amorphous In-Zn oxide (In:Zn = 5:1), In atom (bonded to 4 O; 3.40 Å from the defect) at an O vacancy holding two H (charge 0; as two H on metals; the missing O was bonded to 4 In and 1 Zn; nearest metals Zn at 1.7 Å, In at 2.4 Å, In at 2.6 Å, In at 2.7 Å and In at 2.7 Å) / LAK on r2SCAN geometries (remark: such values missed their lab check, which had only other elements; a learned potential made the glass) / quadrupole coupling C_Q of ¹¹⁵In: 315 MHz
A15 SnMo3 in Pm-3n, (001) single crystal, transport along [100], fully diffuse surface scattering (p = 0) / r2SCAN + a Boltzmann size-effect model (remark: not checked against measurements; its bulk resistivity comes from a calculation that missed its lab check) / thin-film resistivity at 295 K (5 nm thick): 27.7 μΩ cm / thin-film resistivity at 295 K (10 nm thick): 22.5 μΩ cm / thin-film resistivity at 295 K (20 nm thick): 19.9 μΩ cm
P42/nmc tetragonal HfO2, Yb on 18.8% of cation sites, compensating O vacancies on 4.69% of O sites, cell and ions relaxed to zero stress, single Hf26Yb6O61 SQS cell / GGA-PBEsol (remark: not checked against measurements; the tetragonal cell is distorted, and is tetragonal only on average; nearer to cubic than to tetragonal) / mean optical permittivity: 4.98
gaseous OsBr4⁺, doublet, cation of: osmium tetrabromide / ωB97X-D3(BJ) / zero-point energy: 0.099 eV / lowest harmonic wavenumber: 42 cm-1 / highest harmonic wavenumber: 344 cm-1
Ru(0001) (clean surface), ordered monolayer of the alkyne C14H26 (R-C≡CH → RCC* + ½ H2, R = dodecyl), areal density 3.97 nm⁻², 1-molecule supercell / rev-vdW-DF2 (remark: this kind of calculation missed its lab check; such changes were mostly too negative) / change in work function on coating: -1.28 eV
gas-phase reaction SnF4(CO) → SnF4 + CO / PBE0-D3(BJ) (remark: not checked against measurements) / bond dissociation enthalpy at 298 K: 24.5 kJ/mol / reaction entropy at 298 K and 1 bar: 121 J/(mol K)
gas-phase reaction Se(NEt2)2 + NH3 → Se(NH2)(NEt2) + HNEt2 / transition-state theory on ωB97M(2)//ωB97M-V (remark: not checked against measurements; the barrier from the reactants' complex may be much higher) / log10 of the rate per molecule in s⁻¹ under 100 Pa of the co-reactant (200 °C): -13.6 / log10 of the rate per molecule in s⁻¹ under 100 Pa of the co-reactant (300 °C): -10.9 / log10 of the rate per molecule in s⁻¹ under 100 Pa of the co-reactant (400 °C): -9.0
In(OH)2(H2O)–NH2 + H3O⁺(aq) (In–N acid hydrolysis, InN cluster model), explicit solvation by 3 extra waters, 1 molar etchant, hydrolytic mechanism / LC-ωPBE-D3(BJ)/SMD//B3LYP-D4 (remark: this method missed its lab check; the change with temperature is unreliable; the metal has fewer neighbors than in many solids, so may react far more easily than its film; the metal may hold too few waters; ωB97M-V's barriers on metals are below measured ones) / log10 of the Eyring rate per bond in s⁻¹ (80 °C, 1 mol/L of etchant): 4.8 / log10 of the Eyring rate per bond in s⁻¹ (160 °C, 1 mol/L of etchant): 6.4
amorphous oxide with a metal composition of In:Ga:Zn = 2:1:1, Ga atom (bonded to 4 O at 1.82 to 1.87 Å), quenched structure 5, no defects / r²SCAN (remark: such values missed their lab check; a learned potential made the glass) / quadrupole coupling C_Q of ⁷¹Ga: -6.2 MHz / field-gradient asymmetry η: 0.76
the gas-phase ligand exchange GeH4 + AlCl3 → GeH3Cl + AlHCl2 / transition-state theory with Eckart tunneling on PBE0-D3(BJ)//ωB97X-D3(BJ) (remark: not checked against measurements) / log10 of the rate constant in cm³ molecule⁻¹ s⁻¹ (100 °C, high-pressure limit): -22.6 / log10 of the rate constant in cm³ molecule⁻¹ s⁻¹ (200 °C, high-pressure limit): -20.4 / log10 of the rate constant in cm³ molecule⁻¹ s⁻¹ (300 °C, high-pressure limit): -19.0 / log10 of the rate constant in cm³ molecule⁻¹ s⁻¹ (400 °C, high-pressure limit): -18.0
amorphous HfO2 with 6.7 OH per nm², surface O atom (bonded to 2 H and Hf; donating an H bond to O; 0.1 Å below the adsorbate-free surface's top heavy atom) beside reacted HCl (split into Cl (on Hf) and H (on O)), coverage 0.84 per nm² / PBEsol ΔSCF on r2SCAN+rVV10 geometries (remark: its lab check passed, but had no case like this; one small patch, and a learned potential made the glass; other products may be lower) / core-level O 1s binding energy (from the vacuum level of the adsorbate-free surface, calibrated to one measured line): 537.73 eV / core-level O 1s binding-energy shift (relative to the substrate's own line): 3.21 eV
wurtzite GaN in P63mc, Sb on N's site, charge +1, spin 1/2, about C1 symmetry, nucleus: Ga with 3 N at 1.91 to 1.94 Å and 1 Sb at 2.42 Å, 2.42 Å from the atom with the most spin / PBEsol on HSE06 geometries / quadrupole coupling eQVzz/h of ⁶⁹Ga: 21.6 MHz / net spin on the atom (in its Voronoi cell): 0.029 electrons
InGaZnO4 with an amorphous structure, O atom (bonded to 3 In and 1 Ga; 2.92 Å from the defect) at an O vacancy (charge 0; the missing O was bonded to 3 In and 1 Ga; nearest metals Ga at 1.8 Å, In at 2.0 Å, In at 2.3 Å, In at 2.6 Å and Ga at 3.6 Å) / r²SCAN (remark: not checked against measurements; a learned potential made the glass; it may ionize in a larger cell; with the core hole its sign may differ) / initial-state O 1s binding-energy shift (relative to its element's mean in the defect-free film): -0.08 eV / initial-state O 1s binding-energy shift (relative to the same atom without the defect): 0.10 eV
Cu in Fm-3m / r2SCAN + Boltzmann transport / electron mean free path at 295 K, as ρλ over the phonon-limited resistivity: 39.6 nm / current-weighted electron mean free path at 295 K: 40.8 nm
an isolated pair of neutral Al and Os atoms, lowest electronic state found, classical scattering by the repulsive part of the potential, by centre-of-mass energy / scalar-relativistic r2SCAN (remark: not checked against measurements) / momentum-transfer cross section (at 100 eV): 3.83 Å² / momentum-transfer cross section (at 300 eV): 2.36 Å² / momentum-transfer cross section (at 1000 eV): 1.23 Å² / momentum-transfer cross section (at 3000 eV): 0.622 Å²
a single Ru adatom on bare α-MoO3(010), unreacted with the surface / rev-vdW-DF2 (remark: the same calculation in r2SCAN+rVV10 missed its lab check) / binding energy against the free atom (positive if bound): 4.20 eV